intermetallic MgHfPtPd(110) slab (F-43m, No. 216), 11.4-Å-thick slab | DFT-PBEsol | specific surface energy 1.55 J/m2
InGaAl2O6 (C2/c, No. 15), (001) facet, 10.4 Å thick layer | DFT (LDA) (remark: doubtful: it includes the strain energy of another functional's geometry) | specific surface energy 1.49 J/m2
intermetallic Fe<sub>2</sub>IrAl<sub>3</sub>(110) slab (P4/mmm, No. 123), 8.2-Å-thick slab | PET-OMat-S (machine-learned potential) | specific surface energy 1.91 J/m2
intermetallic TiZn<sub>3</sub>(0001) slab (P6<sub>3</sub>/mmc, No. 194), 4.3-Å-thick slab | DFT-PBEsol | specific surface energy 1.47 J/m2
Ca2Rh6B (Fm-3m), (111) surface, 4.7 Å film | r²SCAN+rVV10 | specific surface energy 1.82 J/m2
Zr2ZnN (Cmcm), (100) surface, 6.5 Å film | HISS (remark: doubtful: it includes the strain energy of another functional's geometry) | specific surface energy 2.25 J/m2
intermetallic SrY<sub>2</sub>Ni<sub>4</sub>Ga<sub>2</sub>(001) slab (C2/m, No. 12), 7.8-Å-thick slab | PET-OMat-S (machine-learned potential) | specific surface energy 1.27 J/m2
iridium rhodium germanide (IrRhGe<sub>4</sub>) (I4<sub>1</sub>/amd, No. 141), (110) surface, 8.3-Å-thick slab | rVV10 (remark: doubtful: it includes the strain energy of another functional's geometry) | specific surface energy 1.05 J/m2
intermetallic SrRhAuGa<sub>2</sub>(110) slab (P4/nmm, No. 129), 4.4-Å-thick slab | DFT (r2SCAN) | specific surface energy 1.10 J/m2
intermetallic VMo<sub>3</sub>(010) slab (Immm, No. 71), 10.9-Å-thick slab | DFT (r2SCAN) | specific surface energy 3.06 J/m2
barium palladium oxide (BaPdO<sub>3</sub>) (C2/m, No. 12), (010) surface, 8.4-Å-thick slab | hybrid DFT (HSE06) | specific surface energy 0.74 J/m2
Ta8Pd (I4/mmm), (100) surface, 4.8 Å film | DFT (r2SCAN) | specific surface energy 3.17 J/m2
intermetallic Y<sub>3</sub>Au<sub>2</sub>Ag<sub>3</sub>(10-10) slab (P-62m, No. 189), 19.1-Å-thick slab | PET-OMat-S (machine-learned potential) | specific surface energy 1.15 J/m2
scandium zirconium telluride (ScZrTe) (P4/nmm, No. 129), (100) surface, 12.2-Å-thick slab | r²SCAN+SOC (remark: doubtful: it includes the strain energy of another functional's geometry) | specific surface energy 1.09 J/m2
intermetallic Pt<sub>4</sub>Ag(100) slab (C2/m, No. 12), 12.2-Å-thick slab | vdW-DF-cx (remark: doubtful: it includes the strain energy of another functional's geometry) | specific surface energy 2.37 J/m2
Ga<sub>2</sub>STe<sub>2</sub>(100) slab (Imm2, No. 44), 6.2-Å-thick slab | DFT-PBEsol | specific surface energy 0.40 J/m2
half-Heusler ScNiSb(110) slab, 6.4-Å-thick slab | PET-OMat-S (machine-learned potential) | specific surface energy 1.34 J/m2
FeAlGe (P4/nmm), (001) surface, 16.4 Å film | PET-OMat-S (machine-learned potential) | specific surface energy 1.18 J/m2
YVGe (P4/nmm), (100) surface, 9.6 Å film | DFT-PBEsol | specific surface energy 1.76 J/m2
Al<sub>2</sub>TeSe<sub>4</sub>(101) slab (I4/m, No. 87), 9.7-Å-thick slab | DFT (LDA) (remark: doubtful: it includes the strain energy of another functional's geometry) | specific surface energy 0.40 J/m2
intermetallic Ti<sub>4</sub>In(010) slab (Immm, No. 71), 3.9-Å-thick slab | DFT (r2SCAN) | specific surface energy 1.76 J/m2
FeCoNi (Pnma), (001) surface, 14.9 Å film | optPBE-vdW (remark: doubtful: it includes the strain energy of another functional's geometry) | specific surface energy 2.40 J/m2
ScIn3S6 (P21/m), (010) surface, 3.8 Å film | HISS (remark: doubtful: it includes the strain energy of another functional's geometry) | specific surface energy 0.17 J/m2
calcium gold tin nitride (Ca<sub>4</sub>AuSnN<sub>2</sub>) (Amm2, No. 38), (110) surface, 4.3-Å-thick slab | DFT (r2SCAN) | specific surface energy 0.89 J/m2
indium antimonide (In<sub>3</sub>Sb<sub>2</sub>) (P-3m1, No. 164), (10-10) surface, 8.5-Å-thick slab | PET-OMat-S (machine-learned potential) | specific surface energy 0.39 J/m2
RhCo2Ni2Al5 (P4/mmm), (110) surface, 4.0 Å film | MACE-MPA-0 (machine-learned potential) | specific surface energy 1.89 J/m2
MoRu4Al3 (I4/mmm), (100) surface, 4.2 Å film | HISS (remark: doubtful: it includes the strain energy of another functional's geometry) | specific surface energy 2.95 J/m2
intermetallic Nb<sub>2</sub>Cu<sub>3</sub>Al(10-10) slab (P6<sub>3</sub>/mmc, No. 194), 4.3-Å-thick slab | r²SCAN+D3(BJ) (remark: doubtful: it includes the strain energy of another functional's geometry) | specific surface energy 2.56 J/m2
intermetallic PtNi<sub>5</sub>(10-10) slab (P-3m1, No. 164), 4.4-Å-thick slab | MEAM (force field) | specific surface energy 1.73 J/m2
copper zirconium phosphide (CuZrP<sub>2</sub>) (P4/nmm, No. 129), (100) surface, 3.6-Å-thick slab | DFT-PBEsol | specific surface energy 1.53 J/m2
TmAgSe2 (P212121), (001) surface, 6.8 Å film | PET-OMat-S (machine-learned potential) | specific surface energy 0.32 J/m2
ZrAg2 (I4/mmm), (100) surface, 7.0 Å film | DFT (LDA) (remark: doubtful: it includes the strain energy of another functional's geometry) | specific surface energy 2.10 J/m2